First-principles data

Y2CuAl in No. 225 was studied in GGA-PBEsol (remark: without LO-TO splitting), where its top zone-centre optical mode equals 251 cm⁻¹.

Within HSE, CdZnIn4O8 in No. 160 (remark: without LO-TO splitting) is found to have a top zone-centre optical mode of 644 cm⁻¹.

Cs2Ta2TeSSe4 in No. 1 (constrained to the Cs2V2TeSSe4 lattice) was studied in PET-MAD-S 1.6 (machine-learned potential) (remark: without LO-TO splitting), where its top zone-centre optical mode equals 395 cm⁻¹.

Within r²SCAN, K2TaNbO6 in No. 44 ((010) in-plane biaxial strain of +2%, no out-of-plane cell relaxation) (remark: without LO-TO splitting) is found to have a top zone-centre optical mode of 887 cm⁻¹.

Within GGA-PBEsol, BaCaAuSb in No. 216 (remark: without LO-TO splitting) is found to have a top zone-centre optical mode of 133 cm⁻¹.

Within MACE-MPA-0 (machine-learned potential), Al2STe2 in No. 109 (remark: without LO-TO splitting) is found to have a top zone-centre optical mode of 433 cm⁻¹.

ordered In0.8Ga0.2P in No. 160 was studied in GFN1-xTB (tight binding) (remark: without LO-TO splitting), where its top zone-centre optical mode equals 364 cm⁻¹.

Pb2O3 in P21/c (at 12 GPa) was studied in r²SCAN (remark: without LO-TO splitting), where its top zone-centre optical mode equals 634 cm⁻¹.

Within PET-MAD-S 1.6 (machine-learned potential), Sr4SnTe5 in No. 166 (remark: without LO-TO splitting) is found to have a top zone-centre optical mode of 165 cm⁻¹.

Within r²SCAN, CaMg2PAs in P3m1 (remark: without LO-TO splitting) is found to have a top zone-centre optical mode of 312 cm⁻¹.

Within GGA-PBEsol, NaAgBr2 in R-3m (remark: without LO-TO splitting) is found to have a top zone-centre optical mode of 157 cm⁻¹.

Within HSE, L12 Ni3Sn (+3% (001) biaxial strain) (remark: without LO-TO splitting) is found to have a top zone-centre optical mode of 250 cm⁻¹.

Within r²SCAN, Li4AgAu3Se4 in No. 12 (constrained to the Li4AgAu3S4 lattice) (remark: without LO-TO splitting) is found to have a top zone-centre optical mode of 458 cm⁻¹.

MgZr2Ti in No. 123 was studied in HISS+SOC (remark: without LO-TO splitting), where its top zone-centre optical mode equals 262 cm⁻¹.

CdHgSTe in R3m (-3.6% biaxial strain in the (10-10) plane) was studied in GGA-PBEsol (remark: without LO-TO splitting), where its top zone-centre optical mode equals 290 cm⁻¹.

Mn2CoIn in F-43m (-1.5% biaxial strain in the (111) plane, other dimensions held) was studied in r²SCAN (remark: not the ground state; without LO-TO splitting), where its top zone-centre optical mode equals 264 cm⁻¹.